Simulation summary

[DFT (r2SCAN)] Ca2Zn3S4Se in I-4m2: ΔEf = -1.36 eV/atom
[MACE-MPA-0 (machine-learned potential)] BiAgSrBa in F-43m: ΔEf = -0.64 eV/atom
[SevenNet-0 (machine-learned potential)] BeMnGeSiAs4 in I-4: ΔEf = -0.09 eV/atom
[MACE-MPA-0 (machine-learned potential)] SrCuYS3 in Cmcm: ΔEf = -1.70 eV/atom
[hybrid DFT (HSE06)] ZnInZr6 in Pm-3: ΔEf = -0.17 eV/atom
[DFT-PBEsol] ScAl2N3 in I-4m2: ΔEf = -1.50 eV/atom
[DFT (r2SCAN)] TaLaAs in P4/nmm: ΔEf = -0.84 eV/atom
[SCAN+rVV10] ordered Hf0.5Zr0.5RuSn in P-4m2: ΔEf = -0.45 eV/atom